First-principles data

| crystal | case | theory | remark | result |
|---|---|---|---|---|
| dissociation step *CoH(PF3)4 → *CoH(PF3)3 + *PF3 on the (100) facet of CoSi terminated by both Co and Si | - | rev-vdW-DF2 | this method missed its lab check; only an estimate, as no saddle converged | activation barrier from the adsorbed reactant 0.45 eV; energy of the transition state relative to the gas-phase reactant -0.26 eV |
| the reaction CH2C(C)CHC* → CH2CCHC* + C* on Ru(0001) precovered with 9.8 O per nm² | 1.02 nm² cell | r2SCAN+rVV10//rev-vdW-DF2 | the same calculation in rev-vdW-DF2 missed its lab check on clean surfaces' barriers; the layer rearranges into a higher form than its reference, and a lower one may exist; the barrier may be too high, as the path starts above the reactants' lowest state | activation barrier from the adsorbed reactant 2.08 eV; reverse activation barrier from the separately adsorbed products 1.12 eV |
| elementary step SiH2OH* + * → SiH2* + OH* on W(110) | - | r2SCAN+rVV10//rev-vdW-DF2 | the same calculation in rev-vdW-DF2 missed its lab check | activation barrier from the adsorbed reactant 0.68 eV |
| cyclo[CH(SiCl2)CHCHCHCH]* dissociation to (Cp)* and SiCl2* over the Si-terminated hexagonal MoSi2(10-11) surface | - | RPBE//rev-vdW-DF2 | - | activation barrier from the adsorbed reactant 0.95 eV |
| reaction Ni(cyclo[C(CHCH3)CHCHCHCH])(EtCp)* → Ni(EtCp)* + cyclo[C(CHCH3)CHCHCHCH]* on Ni(111) | - | r2SCAN+rVV10//rev-vdW-DF2 | the same calculation in rev-vdW-DF2 missed its lab check; its magnetic state may differ from rev-vdW-DF2's | activation barrier from the adsorbed reactant 0.47 eV |
| surface reaction SiF3* → SiF2* + F* on the Ni-terminated δ-Ni2Si(100) surface (axes b < a < c) | - | optB88-vdW//rev-vdW-DF2 | the same calculation in rev-vdW-DF2 missed its lab check | activation barrier from the adsorbed reactant 0.95 eV |
| reaction CpH* → (Cp)* + H* on Mo/N-terminated β-Mo2N(001) | - | optB88-vdW//rev-vdW-DF2 | the same calculation in rev-vdW-DF2 missed its lab check | activation barrier from the adsorbed reactant 1.15 eV; energy of the transition state relative to the gas-phase reactant -1.46 eV |
| SiBr2Cl2_ads → SiBrCl2_ads + Br_ads on silicon-terminated NbSi2(10-12) | - | RPBE//rev-vdW-DF2 | the reactant is unbound in this method, so this means little | activation barrier from the adsorbed reactant 0.58 eV |
| SiF* dissociation to F* and Si* on the Mo(110) surface | - | r2SCAN+rVV10//rev-vdW-DF2 | the same calculation in rev-vdW-DF2 missed its lab check | activation barrier from the adsorbed reactant 1.20 eV |
| CNC(CH3)NC(a) → CNC(CH2)NC(a) + H(a) on the Rh(111) surface with a preadsorbed oxygen density of 9.9 atoms/nm² | 1.01 nm² cell | optB88-vdW//rev-vdW-DF2 | the same calculation in rev-vdW-DF2 missed its lab check on clean surfaces' barriers; the layer rearranges into a higher form than its reference, and a lower one may exist; the search may have missed a lower arrangement of the layer | activation barrier from the adsorbed reactant 2.29 eV; reverse activation barrier from the separately adsorbed products 1.17 eV; energy of the transition state less that on the clean surface, both relative to the gas 2.50 eV |
| reaction Ni(iPr-dad)2* → Ni(CH3CH(CH3)NCHCHNC(CH3)CH3)(iPr-dad)* + H* on Ni/Si-terminated NiSi(111) | iPr-dad: 1,4-diisopropyl-1,4-diazabutadiene | rev-vdW-DF2 | this method missed its lab check | activation barrier from the adsorbed reactant 0.54 eV; energy of the transition state relative to the gas-phase reactant -1.32 eV |
| reaction EtCpH* → (EtCp)* + H* on Al/Ni-terminated NiAl(110) | EtCpH: 1-ethylcyclopentadiene | RPBE//rev-vdW-DF2 | the reactant is unbound in this method, so this means little | activation barrier from the adsorbed reactant 0.57 eV |
| the reaction Ta(NH2)F* → TaF* + NH2* on N-terminated ε-TaN(10-11) | - | optB88-vdW//rev-vdW-DF2 | the same calculation in rev-vdW-DF2 missed its lab check | activation barrier from the adsorbed reactant 0.66 eV |
| the reaction Al(CH3)3F* → Al(CH3)2F* + CH3* on Al-terminated γ-TiAl(110) | - | rev-vdW-DF2 | this method missed its lab check | activation barrier from the adsorbed reactant 0.15 eV |
| surface decomposition of SiI3OCH(CH3)2* to SiI2OCH(CH3)2* + I* on the Si termination of TiSi2(111) in the C54 phase | - | optB88-vdW//rev-vdW-DF2 | the same calculation in rev-vdW-DF2 missed its lab check | activation barrier from the adsorbed reactant 0.25 eV; energy of the transition state relative to the gas-phase reactant -0.72 eV |
| SiHN(C(CH3)(NCH3))(CH3)* → SiN(C(CH3)(NCH3))(CH3)* + H* on the Ir(111) surface | - | r2SCAN+rVV10//rev-vdW-DF2 | the same calculation in rev-vdW-DF2 missed its lab check | activation barrier from the adsorbed reactant 0.80 eV |
| Al(CH3)F_ads → Al(CH3)_ads + F_ads on aluminum-terminated Al3Ta(110) | - | RPBE//rev-vdW-DF2 | the top lies below the separated reactants or products | activation barrier from the adsorbed reactant 0.55 eV |
| the reaction Al(C2H5)3Br* → Al(C2H5)3* + Br* on Al-terminated Al3Ti(110) | - | r2SCAN+rVV10//rev-vdW-DF2 | the same calculation in rev-vdW-DF2 missed its lab check; a reactant or product has no intact minimum | activation barrier from the adsorbed reactant 0.42 eV |
| cleavage of hydrogen from surface-bound CHCHCHC, with CCHCHC and H both staying adsorbed, on θ-CuAl2(001) terminated by aluminum | - | RPBE//rev-vdW-DF2 | - | activation barrier from the adsorbed reactant 1.36 eV |
| surface reaction CH3CH(CH)CH3_ads → CH3CH(C)CH3_ads + H_ads on CoAl(110), Al/Co termination | - | rev-vdW-DF2 | this method missed its lab check | activation barrier from the adsorbed reactant 0.01 eV |
| the reaction Al(N(CH3)2)(Me-amd)* → Al(N(CH3)2)* + Me-amd* on Al/Sc-terminated Al3Sc(111) | Me-amd: N,N'-dimethylacetamidinate | optB88-vdW//rev-vdW-DF2 | the same calculation in rev-vdW-DF2 missed its lab check; DFT didn't follow the whole path | activation barrier from the adsorbed reactant 0.97 eV |
| the reaction cyclo[C(CH2)CHCHCHCH]* → cyclo[C(CH2)CCHCHCH]* + H* on Si-terminated PtSi(011) (axes b < a < c) | - | RPBE//rev-vdW-DF2 | only an estimate, as no saddle converged | activation barrier from the adsorbed reactant 1.34 eV; energy of the transition state relative to the gas-phase reactant -0.30 eV |
| the reaction SiCl(CH3)3* → Si(CH3)3* + Cl* on Co(0001) | - | RPBE//rev-vdW-DF2 | the reactant is unbound in this method, so this means little | activation barrier from the adsorbed reactant 0.97 eV |
| the reaction C2H5* → CH3CH* + H* on Al-terminated RuAl(100) | - | rev-vdW-DF2 | this method missed its lab check | activation barrier from the adsorbed reactant 1.86 eV |